DFT results

crystal	symmetry	functional	electron occupation of the 4s subshell per germanium atom	mean energy of the filled germanium 4s states measured from the Fermi level [eV]	electron occupation of the 4p subshell per germanium atom	mean energy of the filled germanium 4p states measured from the Fermi level [eV]
Y4Ga12Ge	Im-3m	r2SCAN meta-GGA	1.5	-7.86	2.5	-3.99